AM05 predicts that a neutral Al vacancy (V_Al) (6-fold site) in alumina (Al₂O₃) [R3m] (35-atom simulation cell, Al-rich chemical potentials) (remark: doubtful: it includes the strain energy of another functional's geometry) has a formation energy of 11.33 eV. PET-OMat-S (machine-learned potential) predicts that a neutral Ga-on-Sb antisite defect (Ga_Sb) in cubic gallium antimonide (32-atom simulation cell, Sb-rich chemical potentials) has a formation energy of 1.21 eV. SevenNet-l3i5+D3(BJ) (machine-learned potential) predicts that a neutral Te vacancy (site 1 of 2) in InGa3Te2Se2 [P3m1] (32-atom cell, from the pure elements) has a formation energy of 2.17 eV. PBEsol gives a neutral Cd vacancy (site 3 of 3) in MgCd3Zn2O6 [P3m1] (36-atom cell, from the pure elements) (remark: doubtful) a formation energy of 4.96 eV. r²SCAN gives a neutral I vacancy (V_I) in BrGeI [P3m1] (relative to the pure elements, supercell of 27 atoms) (remark: doubtful: it includes the strain energy of another functional's geometry) a formation energy of 2.43 eV. LAK predicts that a neutral Nb-on-Ti antisite defect (Nb_Ti) in NbS₄Ti [P6̄m2] (relative to the pure elements, supercell of 24 atoms) (remark: doubtful: it includes the strain energy of another functional's geometry) has a formation energy of 0.75 eV. optB88-vdW gives a neutral O vacancy (V_O) (site 3 of 3) in NbO₈Ti₃ [Cmmm] (relative to the pure elements, supercell of 24 atoms) (remark: doubtful: it includes the strain energy of another functional's geometry) a formation energy of 6.03 eV. PBE gives a neutral Mo vacancy (V_Mo) in MoN₂Ta [P3̄m1] (relative to the pure elements, supercell of 36 atoms) a formation energy of 0.90 eV. WC predicts that a neutral O vacancy (V_O) (next to 2 Al and 1 Ge) in Al₂Ga₂GeO₈ [C2/m] (relative to the pure elements, supercell of 39 atoms) (remark: doubtful: it includes the strain energy of another functional's geometry) has a formation energy of 5.11 eV. optB88-vdW gives a neutral Te vacancy (V_Te) (site 3 of 4) in Mo₃Se₄Te₄W [Pm] (relative to the pure elements, supercell of 24 atoms) (remark: doubtful: it includes the strain energy of another functional's geometry) a formation energy of 2.00 eV. SevenNet-0 (machine-learned potential) predicts that a neutral K vacancy (V_K) in BBe₂F₂KO₃ [R32] (relative to the pure elements, supercell of 36 atoms) has a formation energy of 4.64 eV. PBE gives a neutral Sb vacancy in rock-salt LaSb [Fm-3m] (32-atom cell, Sb-rich) a formation energy of 3.03 eV. PBEsol+D3(BJ) gives a neutral N vacancy (V_N) (site 1 of 6) in ordered In₀.₈₇₅Al₀.₁₂₅N [Cm] (relative to the pure elements, supercell of 32 atoms) (remark: doubtful: it includes the strain energy of another functional's geometry) a formation energy of 2.49 eV. MACE-MPA-0 (machine-learned potential) predicts that a neutral Mg vacancy (V_Mg) in ordered Mg₀.₅Zn₀.₅O [P3m1] (in-plane strain: -4.5% biaxial, plane: (0001), cell size: 36 atoms, μi = μi(pure element)) has a formation energy of 6.51 eV. PBE gives a neutral Sr vacancy (V_Sr) in ordered Ba₀.₅Sr₀.₅F₂ [R3̄m] (relative to the pure elements, supercell of 24 atoms) a formation energy of 13.36 eV. MACE-MPA-0 (machine-learned potential) predicts that a neutral Ti vacancy in Zr2TiN3 [P-3m1] (24-atom cell, from the pure elements) has a formation energy of 3.31 eV. SevenNet-l3i5 (machine-learned potential) gives a neutral F vacancy (V_F) in perovskite potassium magnesium fluoride (relative to the pure elements, supercell of 35 atoms) a formation energy of 5.77 eV. PBE+D3(BJ) predicts that neutral O at an interstitial site (Oᵢ) in ordered Ge₀.₅Si₂.₅N₄ [Pm] (relative to the pure elements, supercell of 28 atoms) (remark: doubtful: it includes the strain energy of another functional's geometry) has a formation energy of 1.02 eV. r²SCAN predicts that a neutral C vacancy (V_C) in Pu2C3-type lanthanum sesquicarbide (40-atom simulation cell, La-rich chemical potentials) has a formation energy of 0.39 eV. SevenNet-0 (machine-learned potential) gives a neutral C-on-Si antisite defect (C_Si) (site 2 of 2) in C₂SiTi [P3m1] (relative to the pure elements, supercell of 32 atoms) a formation energy of 4.61 eV. PBE+D3(BJ) predicts that a neutral S-on-Mo antisite (site 1 of 2) in TiMo2TaS8 [Pmm2] (24-atom cell, from the pure elements) has a formation energy of 4.04 eV. WC predicts that a neutral I vacancy in Ca3PI3 [Pm-3m] (28-atom cell, from the pure elements) (remark: doubtful: it includes the strain energy of another functional's geometry) has a formation energy of 3.59 eV. SevenNet-l3i5 (machine-learned potential) predicts that neutral Li at an interstitial site (Liᵢ) in ordered Ge₀.₄Si₀.₆ [R3m] (40-atom simulation cell, Si-rich chemical potentials) has a formation energy of -0.11 eV. r²SCAN predicts that a neutral S vacancy (V_S) (3-fold site) in a sheet of ordered Sc₂S₁.₅Se₁.₅ (relative to the pure elements, supercell of 20 atoms) (remark: doubtful: it includes the strain energy of another functional's geometry) has a formation energy of 4.25 eV.